a free-standing (0001) film of 7 cation layers cut from α (corundum, R-3c) Al2O3, indexed on a 4.8 × 4.8 × 13.0 Å cell, 2×2 cell, bare, doped with 1 In for Al per 78 Å² cell, dopants in the second cation layer
functional: r2SCAN on r2SCAN+rVV10 geometries
remark: not checked against measurements
solution energy (taking up bixbyite In2O3 and giving off corundum): 1.292 eV per In
change on doping in the vacuum-level step (face near the dopants minus far face): -0.11 eV

free-standing wurtzite (P6_3mc) AlN(101̄0) slab with 6 cation layers, unpassivated slab, 3×2 in-plane supercell, 1 In in place of Al per 92 Å², dopants in the second cation plane
functional: r2SCAN+rVV10
remark: not checked against measurements
solution energy (taking up wurtzite InN and giving off wurtzite AlN): 0.482 eV per In
change on doping in the vacuum-level step (face near the dopants minus far face): -0.08 eV

free-standing wurtzite (P6_3mc) ZnO(101̄0) slab with 6 cation layers, 2×1 cell, bare faces, 1 indium in place of zinc and 1 nitrogen in place of oxygen per 34 Å² cell, dopants in the middle layers
functional: one-shot HSE06 on r2SCAN+rVV10 orbitals and geometries
remark: not checked against measurements
solution energy (taking up bixbyite In2O3 and NH3 and giving off wurtzite ZnO and H2O): 1.982 eV per In

a free-standing (001) film of 6 cation layers cut from polar orthorhombic (Pca21) ZrO2, polar axis c, 1×2 cell, with 2 × (OH⁻ added on the positive face and H⁺ added on the negative face), doped with 2 In for Zr and 1 O vacancy per 53 Å² cell, dopants in the outermost cation layer at the polarization's positive face
functional: one-shot HSE06 on r2SCAN+rVV10 orbitals and geometries
remark: not checked against measurements; includes a lasting rearrangement of the host
solution energy (taking up bixbyite In2O3 and giving off monoclinic ZrO2): 0.044 eV per In